DFT results

Calculations on hydrogen incorporated at one Si lattice site 3.1 Å beneath the Si-terminated (111) surface of TiSi₂ (C54) (axes a < b < c, H sits at the side of the vacancy, whose formation is included) with rev-vdW-DF2 (remark: the clean surface is partly reconstructed) yield a z(H) − z(top atoms of clean surface) of -4.17 Å, an off-site displacement of H of 1.13 Å, a shortest H–Ti distance of 1.86 Å, a shortest H–Si distance of 2.16 Å, a Bader charge of the hydrogen atom of -0.44 e and a max. host atom displacement of 1.04 Å.
Calculations on the saddle point for H migration into the Al-terminated (110) surface of Al₃Ta (1.4 H/nm², most stable subsurface site at depth ≤ 2.15 Å ↔ most stable site at depth 2.15–4.3 Å) with rev-vdW-DF2 yield a z(H) − z(top atoms of clean surface) of -1.68 Å, a shortest H–Al distance of 1.78 Å, a shortest H–Ta distance of 1.86 Å and a Bader charge of the hydrogen atom of -1.04 e.
Calculations on subsurface interstitial H under the Ru/Si-terminated CsCl-type RuSi(110) surface (1.4 H atoms/nm², lowest-energy site 2.15–4.3 Å below the surface) with rev-vdW-DF2 yield a z(H) − z(top atoms of clean surface) of -2.74 Å, a shortest H–Ru distance of 1.68 Å, a shortest H–Si distance of 1.86 Å and a Bader charge of the hydrogen atom of -0.35 e.
With rev-vdW-DF2, we obtain for a single H-for-Ni substitution 1.7 Å under the mixed Ni–Si termination of NiSi(111) (axes b < a < c, H sits at the side of the vacancy, whose formation is included) a z(H) − z(top atoms of clean surface) of -0.88 Å, an off-site displacement of H of 1.42 Å, a shortest H–Ni distance of 1.61 Å, a shortest H–Si distance of 1.76 Å, a Bader charge of the hydrogen atom of -0.41 e and a max. host atom displacement of 0.29 Å.
With rev-vdW-DF2, we obtain for the transition state for diffusion of H into the Al/Ir-terminated IrAl(110) surface (the most weakly bound atom of an adsorbed layer of 9.8 H atoms/nm² (5 per cell), with the others left on the surface, between its most stable site up to 2.15 Å deep and that 2.15 to 4.3 Å deep) a z(H) − z(top atoms of clean surface) of -2.39 Å, a shortest H–Ir distance of 1.67 Å, a shortest H–Al distance of 1.78 Å, a r(H···H) to the closest other H in the layer of 3.82 Å and a Bader charge of the hydrogen atom of -0.44 e.
With rev-vdW-DF2, we obtain for the transition state for diffusion of H into the stepped Mo(321) surface (θ_H = 10.8 nm⁻² (6 atoms/cell), least-bound adatom between its lowest on-surface minimum and its lowest subsurface minimum at depth ≤ 2.15 Å, rest of the adlayer still adsorbed) a z(H) − z(top atoms of clean surface) of -0.77 Å, a shortest H–Mo distance of 1.77 Å, a r(H···H) to the closest other H in the layer of 2.23 Å and a Bader charge of the hydrogen atom of -0.48 e.
Calculations on interstitial H in the subsurface of Co/Si-terminated CoSi(100) (adsorbate density 10.3 H nm⁻² (8/cell), lowest-energy subsurface position of the weakest-bound atom for depths down to 2.15 Å, remaining adsorbates on the surface) with rev-vdW-DF2 (remark: metastable, as a structure with two adatoms bonded lies lower) yield a z(H) − z(top atoms of clean surface) of -1.24 Å, a shortest H–Co distance of 1.60 Å, a r(H···H) to the closest other H in the layer of 2.68 Å and a Bader charge of the hydrogen atom of -0.23 e.
Calculations on H_ad on the (111) face of Pt (7 H* per cell, areal density 14.8 nm⁻², weakest-binding H at its minimum-energy site, other H* staying adsorbed) with rev-vdW-DF2 yield a z(H) − z(top atoms of clean surface) of 1.02 Å, a shortest H–Pt distance of 1.86 Å, a r(H···H) to the closest other H in the layer of 2.79 Å and a Bader charge of the hydrogen atom of -0.01 e.
With rev-vdW-DF2, we obtain for the Si-terminated NiSi₂(111) slab with one H atom substituted for Si in its uppermost atomic plane (H sits at the side of the vacancy, whose formation is included) (remark: metastable, as the impurity lies lower away from the site) a z(H) − z(top atoms of clean surface) of -0.29 Å, an off-site displacement of H of 1.06 Å, a shortest H–Ni distance of 1.62 Å, a shortest H–Si distance of 1.73 Å, a Bader charge of the hydrogen atom of -0.35 e and a max. host atom displacement of 0.11 Å.
With rev-vdW-DF2, we obtain for the H_Cu defect 4.1 Å below the Cu(111) surface (H sits at the side of the vacancy, whose formation is included) a z(H) − z(top atoms of clean surface) of -5.13 Å, an off-site displacement of H of 1.70 Å, a shortest H–Cu distance of 1.82 Å, a Bader charge of the hydrogen atom of -0.21 e and a max. host atom displacement of 0.05 Å.
Calculations on substitutional H at the Mo site 3.1 Å below the Si-terminated (112) surface of tetragonal MoSi₂ (H sits at the side of the vacancy, whose formation is included) with rev-vdW-DF2 yield a z(H) − z(top atoms of clean surface) of -3.66 Å, an off-site displacement of H of 1.22 Å, a shortest H–Si distance of 1.55 Å, a Bader charge of the hydrogen atom of -0.60 e and a max. host atom displacement of 0.50 Å.
With rev-vdW-DF2, we obtain for H_ad on the (100) face of Ir (H areal density 1.7 nm⁻², minimum-energy site) (remark: the real surface reconstructs, unlike this one; not fully relaxed) a z(H) − z(top atoms of clean surface) of 1.20 Å, a shortest H–Ir distance of 1.81 Å and a Bader charge of the hydrogen atom of -0.12 e.